First-principles data

| compound | system | functional | remark | result |
|---|---|---|---|---|
| H₃O⁺-mediated Si–O bond hydrolysis in Si(OH)₃–OSi(OH)F₂ (SiO₂ cluster model) in aqueous solution | 1 M etchant, 3 more waters treated explicitly, associative channel | r2SCAN-D4/SMD//B3LYP-D4 | this method missed its lab check; in ωB97M-V/SMD it lies below a neighboring minimum, so is no barrier from that side; probably too high, as the hydronium must stay beside the bond | Gibbs free energy of the first transition state (Si-O bond formation) relative to the separated reactants at 25 °C 62.8 kJ/mol; free energy of the hydrogen-transfer transition state TS2 with respect to the isolated reactants at 25 °C 77.9 kJ/mol; G(TS3, Si-O breaking + H transfer) − G(separated reactants) at 25 °C 79.1 kJ/mol |
| gallium silicate model compound Si(OH)₃-OGa(OH)₂(H₂O) undergoing H₃PO₄-facilitated Si–O hydrolysis in water | 1 M etchant, 3 more waters treated explicitly, associative channel | ωB97M-V/SMD//B3LYP-D4 | this method missed its lab check; in ωB97M-V/SMD it lies below a neighboring minimum, so is no barrier from that side; includes the metal's uptake of water; the metal may hold too few waters; forms with a further bridge, which can be much lower, were left out | Gibbs free energy of the first transition state (Si-O bond formation) relative to the separated reactants at 25 °C 44.0 kJ/mol |